{"formula": "Si-I", "case": "pair made of a Sn substitutional and N in an interstitial position (Sn_Si–N_i), charge +1, atom: Si with 1 N at 1.75 Å, 3 Si at 2.32 to 2.59 Å and 1 Sn at 2.71 Å, 1.8 Å from the defect", "xc": "HSE06 ΔSCF on r2SCAN geometries", "remark": "such values missed their lab check; one k-point can split like atoms by about 0.3 eV; the frozen core may make Si's shifts 10 to 20% too large", "binding-energy shift of the Si 2p photoemission peak from its position in the defect-free material [eV]": 1.23}
{"formula": "[PtCl3(OH)3]2− in water", "case": "oct., spin mult. 1", "xc": "B3LYP-D4/C-PCM with no outer waters", "maximum harmonic frequency ω_max [cm^-1]": 3758}
{"formula": "the aqueous cleavage of the Si-N bond of Si(NH2)3-NHSiH3 (a cluster model of silicon nitride) by HF with H3PO4", "case": "3 further explicit waters, etchant at 1 mol/L, its parts already together, an alternative to the lowest path found, associative path", "xc": "LC-ωPBE-D3(BJ)/SMD//B3LYP-D4", "remark": "this method missed its lab check; the vibrations don't confirm a saddle; ωB97M-V's Si-N barriers are far below those from measured etch rates", "maximum Gibbs energy rise from the reactants or any minimum to a later transition state at 25 °C [kJ/mol]": 107.1}
{"formula": "the reaction NH2* + O* → NH* + OH* on Ni-terminated δ-Ni2Si(100) (axes b < a < c)", "xc": "rev-vdW-DF2", "remark": "this method missed its lab check; a lower minimum lies just before the saddle", "barrier height from the separately adsorbed reactants [eV]": 0.84}
{"formula": "nitrogen incorporated in place of oxygen in an amorphous In-Ga-O network (In-to-Ga ratio of 1 to 2)", "case": "at the oxygen position bound to gallium at 1.90, 1.90 and 1.97 Å and to indium at 2.54 Å before defect formation", "xc": "hybrid DFT (HSE06)", "remark": "a learned potential made the glass; not checked against measurements, and a related check on crystals missed; a single hole may be bound too weakly; one site in one model", "effective correlation energy U_eff [eV]": -0.86}
{"formula": "aqueous Si–N cleavage of the SiF3-NH2 cluster model of SiN_x with water as the reactant and H3PO4 as the promoter", "case": "associative pathway, 3 additional explicit waters, etchant concentration 1 mol/L", "xc": "r2SCAN-D4/SMD//B3LYP-D4", "remark": "this method missed its lab check; ωB97M-V's Si-N barriers are far below those from measured etch rates", "free energy of activation ΔG_act (25 °C, max. rise from reactants or any prior minimum, even off-path) [kJ/mol]": 61.9, "base-10 logarithm of the per-bond Eyring rate in s⁻¹ at 25 °C and an etchant concentration of 1 mol L⁻¹": 1.9}
{"formula": "N at the Σ5 (310)[001] symmetric tilt grain boundary in bcc Mo", "case": "most stable site, one solute atom per 0.78 nm²", "xc": "DFT (r2SCAN)", "nearest Mo neighbor distance of the N solute [Å]": 2.11, "Q_Bader(N solute) [e]": -1.50, "Voronoi polyhedral volume of the N solute atom [Å3]": 10.2}
{"formula": "H-adsorbed β-Ga2O3(010) (rearranged, initially bare, 2.9 atoms/nm²)", "case": "1.37 nm^2 surface supercell", "xc": "r2SCAN+rVV10", "remark": "a rebuilt layer, which a real surface needn't reach", "mean net atomic charge (Bader) of added H with 1 Ga neighbours [e]": -0.30, "mean H-Ga bond distance for added H coordinated to 1 Ga [Å]": 1.522}
{"formula": "bare Ir(111) surface", "case": "reaction SiH3(NiPr2) → SiH3* + NiPr2* (dissociative adsorption), periodic surface cell, 1.02 nm²", "xc": "rev-vdW-DF2//r2SCAN+rVV10", "remark": "not checked against measurements; a structure isn't fully relaxed; crowded by its periodic images; other bonds change too", "E_rxn (product vs. separated reactants) [eV]": -2.16}
{"formula": "sapphire (Al2O3)", "case": "substitutional As impurity at the Al site (As_Al), charge +1, spin 1/2, about C3 symmetry, nucleus: Al with 6 O at 1.82 to 1.99 Å, 2.86 Å from the atom with the most spin, mean of 3 alike", "xc": "hybrid DFT (HSE06)", "remark": "this charge is never the stable one; the isotropic part lacks core polarization", "²⁷Al isotropic hyperfine coupling constant [MHz]": -4.92, "²⁷Al dipolar hyperfine coupling b (A_∥ = a_iso + 2b) [MHz]": 0.41}
{"formula": "hydroxylated α-quartz SiO2(0001) (9.7 geminal silanols/nm²) after adsorption of 1.4 HF/nm²", "case": "reaction HF(g) → HF(surface, split or whole), 1.44 nm^2 surface supercell", "xc": "(RPA+rSE)@PBEsol//r2SCAN+rVV10", "remark": "not checked against measurements", "integral reaction energy at this coverage, averaged from zero coverage [eV]": -0.71}
{"formula": "Hf6CoBi2", "sg": "P-62m", "case": "r2SCAN-relaxed structure", "xc": "HSE06 + Boltzmann transport with a constant mean free path", "remark": "the same calculation in r2SCAN missed its lab check; so anisotropic that a polycrystal's value can lie far from the mean", "apparent carrier concentration from the magnitude of the mean Hall coefficient at 295 K [×10²² cm⁻³]": 0.407}